According to GAM, Si₃Ge₃N₈ in Cc, #9 (remark: doubtful: it includes the strain energy of another functional's geometry) has a formation energy referenced to the P31c phases of Si₃N₄ and Ge₃N₄ of 4.911 meV atom⁻¹.